First-principles data

- gas-phase reaction AlMe3 + H2O → AlMe2(OH) + CH4: transition-state theory on r2SCAN-D4//PBE0-D3(BJ) (remark: not checked against measurements; the reactants first form a complex; the barrier from the reactants' complex may be much higher) log10(k_obs/s⁻¹) under pseudo-first-order conditions, 100 Pa co-reactant, 200 °C 5.7, log10(k_obs/s⁻¹) under pseudo-first-order conditions, 100 Pa co-reactant, 300 °C 5.2, log10(k_obs/s⁻¹) under pseudo-first-order conditions, 100 Pa co-reactant, 400 °C 4.9
- Co monomer at an A step (square microfacet) on Al(111): GGA-PBEsol (remark: the same calculation in r2SCAN+rVV10 missed its lab check on metal adatoms; the adatom is metastable, as it's lower once it enters or rearranges the surface) adatom binding energy at the foot of the step, relative to the free atom (negative if bound) -5.831 eV
- anatase-type TiO2 with Ti-site co-doping by 2 Sc and 1 W per 8 formula units, lowest arrangement found, stress-free, space group Cm, the ideal anatase cell's axes a ≤ b: DFT-LDA (remark: not checked against measurements; functionals disagree on whether it's polar; the cell is polar, so this may be a frozen ferroelectric's response; includes local shifts around the defects) ionic polarisation (point-charge model, formal valences) 2.8 μC/cm2
- gas-phase reaction WO2Cl2 + NH3 → WO2Cl(NH2) + HCl: transition-state theory on ωB97M(2)//PBE0-D3(BJ) (remark: not checked against measurements; the barrier from the reactants' complex may be much higher) log10(k_obs/s⁻¹) under pseudo-first-order conditions, 100 Pa co-reactant, 200 °C -4.4, log10(k_obs/s⁻¹) under pseudo-first-order conditions, 100 Pa co-reactant, 300 °C -3.1, log10(k_obs/s⁻¹) under pseudo-first-order conditions, 100 Pa co-reactant, 400 °C -2.2
- gaseous TiCl3(NHtBu): PBE0-D3(BJ) shortest Ti-Cl distance, centre to ligand 2.188 Å, max. Ti-Cl bond length (central atom to ligand) 2.200 Å, R(Ti-N), central atom-ligand 1.828 Å, intrinsic atomic orbital charge on the central Ti 1.24 e, q_Bader(Ti), central atom 2.08 e
- Al(NMe2)3 adsorbed on a free monolayer of MoS2, coverage 0.72 per nm², intact: r2SCAN+rVV10 surface deformation energy 0.00 eV, deformation energy of the adsorbate 0.03 eV, adsorbate-slab interaction energy, excluding deformation energies -0.80 eV, dispersion component of the adsorption energy from the nonlocal correlation functional -0.59 eV
- hexagonal La2O3 (P-3m1), B migration by the vacancy mechanism, path: the lowest for long-range travel within one plane, on La's site, paired with a vacancy of La, charge -3: r²SCAN (remark: a rival form or path lies close; it may have changed its form; not checked against measurements) hopping barrier for (001) biaxial strain of +2% 1.845 eV
- conversion of the ring species cyclo[CCCH2CHCCCHCH]* to cyclo[CCCHCHCCCHCH]* with release of H* onto Al/Ir-terminated IrAl(110): r2SCAN+rVV10//rev-vdW-DF2 (remark: the same calculation in rev-vdW-DF2 missed its lab check) activation energy (Ea) relative to the adsorbed reactant state 1.09 eV
- clean Co(0001), reaction Zr(NMe2)4 → C8H23N4Zr* + H* (by C-H scission; Zr(NMe2)4 = tetrakis(dimethylamido)zirconium), 0.84 nm² cell, gas at 10 Pa: transition-state theory on optB88-vdW//r2SCAN+rVV10 (remark: r2SCAN+rVV10 missed its lab check on sticking probabilities; assumes that the H is carried off; crowded by its periodic images; with estimated vibrations) common logarithm of the net per-site reaction rate in s⁻¹ at 150 °C, competition from other reactions ignored 4.2, common logarithm of the net per-site reaction rate in s⁻¹ at 250 °C, competition from other reactions ignored 4.1, common logarithm of the net per-site reaction rate in s⁻¹ at 350 °C, competition from other reactions ignored 4.1, common logarithm of the net per-site reaction rate in s⁻¹ at 450 °C, competition from other reactions ignored 4.1
- gas-phase ion-pair dissociation e⁻ + TiHF3 → TiHF2⁺ + F⁻ + e⁻: PBE0-D3(BJ)//ωB97X-D3(BJ) (remark: not checked against measurements) reaction threshold energy from thermochemistry at 0 K 11.58 eV
- one Ir atom on free-standing pristine graphene: r2SCAN+rVV10 (remark: not checked against measurements) penetration barrier through the sheet from the landing site 6.99 eV
- a-In-Ga-O (cation ratio In:Ga = 1:1), O atom (neighbours Ga at 1.90 Å (which has 5 O), In at 2.20 Å (5 O), In at 2.23 Å (6 O), In at 2.34 Å (5 O); 3.64 Å from the defect) at an O vacancy holding one H (charge -1; as H on metal; the missing O was bonded to 1 In and 2 Ga; nearest metals Ga at 1.9 Å, Ga at 2.0 Å, In at 2.2 Å, In at 3.1 Å and Ga at 3.2 Å): r2SCAN ΔSCF (remark: not checked against measurements; a learned potential made the glass; it may ionize in a larger cell; metals trap two of the electrons, and in HSE06 such forms are almost never as stable as charge +1; without the cell's charged background, about 0.2 eV higher per unit of positive charge) O 1s binding energy relative to the average for oxygen in the defect-free film -0.49 eV
- wurtzite gallium nitride, Al-on-Ga substitution next to the N self-interstitial, charge +2, spin 1/2, about C1 symmetry, nucleus: Ga with 4 N at 1.88 to 2.12 Å, 2.62 Å from the atom with the most spin: DD-PBE0 on HSE06 geometries ⁶⁹Ga quadrupole coupling constant 80.2 MHz, integrated spin magnetization in the atom's Voronoi volume 0.022 electrons
- rock-salt MgO, (111) film at -2% biaxial strain, space group R-3m, pseudocubic axes a ≤ b ≤ c, single domain at 0 K and fixed strain: r2SCAN+rVV10 with PBEsol's Born charges and ε∞ (remark: not checked against measurements; r2SCAN+rVV10 misses the rise in permittivity seen in real (Be,Mg)O films) through-thickness large-signal dielectric constant κ for a ±1 MV/cm field swing 8.65, P_ind normal to the film (E = 1 MV/cm) 0.68 μC/cm2, energy stored per unit volume at a through-thickness field of 1 MV/cm 0.34 J/cm³
- decomposition of surface-bound CH4 to surface-bound CH3 and hydrogen adatom on Rh(111): RPBE//rev-vdW-DF2 (remark: not checked against measurements) reaction energy with each species adsorbed separately 0.47 eV
- atomic H adsorbed on bare Si(111), with adatoms and rest atoms (2×2), coverage 0.65 per nm²: r2SCAN+rVV10 (remark: this method missed its lab check; the gap nearly closes, so it's sensitive to the cell and method) adsorption energy, defined as E(adsorbate/surface) − E(surface) − E(free adsorbate) -3.23 eV, ΔE_ads relative to ½ H2(g) -0.89 eV